First-principles data

HfZr2TiO8 (C222), C222 order with 50% unlike pairs by PBEsol => total energy with respect to the C222 configuration with 100% unlike-atom pairs 0.666 meV per atom